Computed values

- SnMg<sub>5</sub>S<sub>4</sub>Te<sub>2</sub> [P3m1]: WC formation enthalpy -0.97 eV/atom
- sodium zinc arsenate [I-4]: MVS electron effective mass m* 0.45 m_e